Formula	Symmetry	Case	Theory	Remark	Result
tetragonal Fe$_{6}$PtPdIr$_{2}$	P4mm, #99	-	HSE	not the ground state; doubtful: it relaxed to a cell whose proportions differ from the given one's by over 8%	net moment 2.22 μB/atom
cubic TiAg$_{2}$Al	Fm-3m, #225	on the lattice of TiCu2Al	HSE	-	bulk modulus 288 GPa
tetragonal MoSiC$_{2}$	P-4m2, #115	-	r²SCAN	without LO-TO splitting	top optical phonon 708 cm-1
PdRu6Sn4	P3m1	-	GGA-PBEsol	-	density 10.85 g/cm³; mean distance to the nearest neighbour 2.615 Å; lattice constant a 4.397 Å; lattice constant c 10.86 Å; mean distance from the Ru site to its first shell of neighbours 2.845 Å